First-principles data

formula; symmetry; theory; remark; lowest optical-branch frequency at the BZ center (negative for an imaginary mode) [cm⁻¹]
Al2ZnNi3; P4/mmm, tetragonal; MACE-MPA-0 (machine-learned potential); -; 124.3
WTa4C5; I4/mmm, tetragonal; MACE-MPA-0 (machine-learned potential); -; 54.85
Ni2Co2Fe; R-3m, rhombohedral; MEAM (force field); -; 84.86
Cu2CaAs2; P4/nmm, tetragonal; PBEsol; -; 55.51
Zr4Co; Ibam; EAM (force field); -; 42.57
Zr5AlPb2; I4/mcm; EAM (force field); doubtful: it relaxed to a cell whose proportions differ from the given one's by over 8%; -52.19
Al2Ir6B; Fm-3m, cubic; PET-OMAD-S (machine-learned potential); -; 21.41
Pt8Sb; I4/mmm, tetragonal; PBEsol; -; 72.57